First-principles data

Experiment gives YIr4B4 (P42/n) a = 7.547, c = 3.98 Å (NdCo4B4 type, X-ray diffraction). Calculations on yttrium iridium boride (YIr$_{4}$B$_{4}$) in P4$_{2}$/n with r2SCAN meta-GGA yield an a of 7.604 angstrom and a lattice constant c of 3.962 angstrom.

When ZnTa2O6 (Pbcn) is measured, the band gap is 4.36 eV. Calculations on zinc tantalate in Imm2 with HISS yield a theoretical minimum direct band gap of 5.323 eV and a hole effective mass m$_{h}$* harmonically averaged over directions of 1.468 m_e.

With DFT (PBEsol), we obtain for intermetallic IrCo$_{4}$ in I4/m a net spin moment of 1.0 μB/atom.

Calculations on a neutral missing Zn atom in spinel zinc cobaltite (28 atoms per supercell) with WC yield a total spin magnetic moment of the cell of 2 μ_B and a maximum local spin moment of 0.241 μ_B.

With HSE06 hybrid DFT, we obtain for calcium lanthanum palladium phosphide (CaLaPd$_{5}$P$_{2}$) in P4/mmm an average DOS within approximately ±0.4 eV of the Fermi level of 0.165 states/eV per atom.

Calculations on a (0 1 0)-oriented intermetallic Zr$_{2}$Co$_{2}$Al surface in Immm (15.6 Å thick film) with HSE06 hybrid DFT yield a theoretical bandgap energy of 0.0 eV.

With r²SCAN+D3(BJ), we obtain for TiAsSe4 in P2/m an a of 6.017 angstrom, a b-axis length of 3.505 angstrom, a lattice constant c of 6.470 angstrom, a ρ$_{calc}$ of 5.339 g cm⁻³, a mean NN distance of 2.558 angstrom and an average distance from As to its 6 nearest neighbors of 2.603 angstrom.

With DFT (PBEsol), we obtain for intermetallic Fe$_{3}$Pt$_{4}$Ni$_{2}$ in C2/m an average DOS within approximately ±0.2 eV of the Fermi level of 0.871 states/eV per atom, a spin polarization around the Fermi energy of -37.08 % and a maximum local spin moment of 3.032 μ_B.

Calculations on a (1 0 1)-oriented intermetallic PdAuAl$_{4}$ surface in P4/mmm (6.9 Å thick film) with DFT-LDA (remark: doubtful: it includes the strain energy of another functional's geometry) yield a surface energy γ of 1.3 J/m^2.

Calculations on Au at the Mo position in beta-molybdenum monoboride in Cmcm (12.5% Au-doped) with DFT (PBEsol) yield an average DOS within approximately ±0.4 eV of the Fermi level of 0.432 states/eV per atom.

Calculations on calcium gold silicide (CaAu$_{2}$Si$_{2}$) in I4/mmm with HSE12+SOC yield a theoretical bandgap energy of 0.0 eV.

With r²SCAN+SOC, we obtain for a (10$\bar{1}$0)-oriented molybdenum hemicarbide surface in P$\bar{3}$1m (9.0 Å thick film) (remark: doubtful: it includes the strain energy of another functional's geometry) a surface energy γ of 3.2 J/m^2.

With r²SCANh, we obtain for a neutral Li interstitial in Rb2MgMnF6 in Fm-3m (40-atom cell) (remark: doubtful: the moment doesn't fit the electron count, so bands are partly filled on this k-mesh) a theoretical width of the largest electronic gap close to E$_{F}$ of 4.413 eV, a theoretical E$_{gap}$ (HOMO-LUMO) of 0.000 eV, a total spin magnetic moment of the cell of 19.25 μ_B and a maximum local spin moment of 4.333 μ_B.

Calculations on a (0 0 1) slab of calcium bismuth oxide (CaBi$_{2}$O$_{4}$) in C2/m (12.2 Å thick film) with WC yield an electron affinity of 3.4 eV.

With r2SCAN meta-GGA, we obtain for Ti6PtNiSi8 in Pm an a of 4.919 angstrom, a b-axis length of 3.705 angstrom and a lattice constant c of 12.71 angstrom.

With r2SCAN meta-GGA, we obtain for a (1 0 1)-oriented intermetallic Ca$_{5}$Zn$_{4}$Ga surface in P4/mmm (10.6 Å thick film) a surface energy γ of 0.9 J/m^2.

With HSE06 hybrid DFT, we obtain for a (0 1 0) slab of silver cadmium indium sulfide (AgCdInS$_{3}$) in Cm (8.1 Å thick film) a theoretical bandgap energy of 2.3 eV.

With SCAN, we obtain for H$_{2}$MnOCl$_{2}$ in Pnma a theoretical width of the largest electronic gap close to E$_{F}$ of 3.022 eV and a theoretical E$_{gap}$ (HOMO-LUMO) of 3.022 eV.

With DFT (PBEsol), we obtain for a neutral Sc-on-Ir antisite (site 1 of 3) in Sr2ScIr4Ge3 in P-4m2 (30-atom cell) an average DOS within approximately ±0.4 eV of the Fermi level of 0.508 states/eV per atom.

With mBEEF, we obtain for Br at the O position (1-fold site) in barium titanium vanadium oxide (BaTiV$_{2}$O$_{8}$) in P$\bar{3}$m1 (1-in-24 replacement) (remark: doubtful: the run may have ended in a false, metastable or unconverged electronic or spin state) a maximum local spin moment of 0.711 μ_B.

With r2SCAN meta-GGA, we obtain for AgCd$_{2}$BSe$_{4}$ in I$\bar{4}$ an average electron effective mass of 0.11 m_e.

Calculations on Hg at the Ga position (site 2 of 4) in ordered GaSe$_{0.5}$S$_{0.5}$ in P$\bar{6}$m2 (1-in-24 replacement) with DFT-LDA (remark: doubtful) yield a total spin magnetic moment of the cell of 0.001 μ_B and a maximum local spin moment of 0.000 μ_B.

Calculations on Cd at the Hg position in Hg$_{2}$NiTeO$_{6}$ in R$\bar{3}$ (1-in-8 replacement) with r²SCAN+rVV10 (remark: not the ground state) yield a total spin magnetic moment of the cell of 8 μ_B and a maximum local spin moment of 1.700 μ_B.

Calculations on a (1 1 0)-oriented intermetallic TiNbWAl surface in P4mm (9.2 Å thick film) with r2SCAN meta-GGA yield a mean NN distance of 2.697 angstrom, a film thickness t from the outermost nuclear positions of 7.238 angstrom and a min. internuclear distance of 2.631 angstrom.